Simulation summary

## amorphous InGaZnO4 (cooled at 3 K/ps), O atom (neighbours Ga at 1.82 Å (which has 4 O), Zn at 1.98 Å (5 O), Zn at 2.03 Å (4 O), In at 2.24 Å (6 O); 2.3 Å from the defect) at an O vacancy (charge +2; the missing O was bonded to 2 Ga and 2 Zn; nearest metals Ga at 2.1 Å, Zn at 2.2 Å, Zn at 2.3 Å, Ga at 2.3 Å and In at 3.4 Å)
LAK ΔSCF on r2SCAN geometries results
remark: not checked against measurements; a learned potential made the glass; without the cell's charged background, about 0.2 eV higher per unit of positive charge
core-level O 1s binding-energy shift (relative to its element's mean in the defect-free film): 0.00 eV